Computed values

When Zr6CCl14 (Cmce) is calculated with r²SCAN, the electron effective mass for density of states calculations is 3.9 m_e, the Nc at 300 K is 2e+20 cm^-3, the ΔE to next CB is 0.00 eV, the effective mass (holes) is 2.7 m_e, the DOS effective mass m*_DOS (holes) is 4.4 m_e and the effective DOS Nv (T = 300 K) is 2.3e+20 cm^-3.

When hexagonal P2Rh9Sn3Y3 (P-62m) is calculated with r²SCAN, the C_abs/V of a small sphere in water (400–700 nm) is 15 μm²/μm³ and the C_abs/V of a small sphere in water (700–1350 nm) is 4.8 μm²/μm³.

When orthorhombic AlHfScZr (Pmmm) is calculated with r²SCAN, the ε′(633 nm) is -8.7 and the imaginary dielectric function ε2(633 nm) is 23.

We ran r²SCAN on monoclinic BiGaO5Zr (C2/c) and found that its splitting of the top two valence bands is 0.47 eV.

When orthorhombic In4IrLa (Cmcm) is calculated with r²SCAN, the electric field gradient Vzz at La is 10.6 ×10²¹ V/m², the asymmetry parameter η of the La EFG tensor is 0.03, the La NQCC (absolute value) is 52.7 MHz and the highest-frequency La NQR line is 11.3 MHz.

When Sc10Ge4N3 (I4/mmm) is calculated with r²SCAN, the resistivity × MFP, worst axis is 39.4 ×10⁻¹⁶ Ω m².

We ran r²SCAN on trigonal Ba9N2Pb3 (P-3m1) and found that its formation enthalpy is -0.74 eV per atom.

We ran r2SCAN+U on monoclinic CsHMnO10P3 (C2) and found that its electric field gradient Vzz at Cs is 7.09 ×10²¹ V/m², its asymmetry parameter η of the Cs EFG tensor is 0.32, its Cs NQCC (absolute value) is 0.588 MHz, its highest-frequency Cs NQR line is 0.125 MHz, its electric field gradient Vzz at Mn is -5.56 ×10²¹ V/m² and its asymmetry parameter η of the Mn EFG tensor is 0.10.